First-principles data

substitutional fluorine impurity (F_O) in amorphous InGaZnO4, O site originally coordinated by Ga (1.84 Å), Zn (1.96 Å) and In (2.19 Å), EF at the CBM, referenced to ½F2 and ½O2 by r2SCAN meta-GGA (remark: a learned potential made the glass; not checked against measurements; one site in one model; in a larger cell the conduction band may take its electrons) -> E_f (q = -1) 1.53 eV
CH3O adsorbed on Ru(0001) precovered with 1.3 (EtCp) per nm², 1.59 nm² cell by r2SCAN+rVV10//rev-vdW-DF2 (remark: the same calculation in rev-vdW-DF2 missed its lab check on clean surfaces) -> formation energy taking CH4(g), H2O(g) and H2(g) as reference states 0.45 eV
CH* on Mo(111) by RPBE//rev-vdW-DF2 (remark: the same calculation in rev-vdW-DF2 missed its lab check) -> formation energy ΔEf with respect to gaseous CH4 and H2 1.02 eV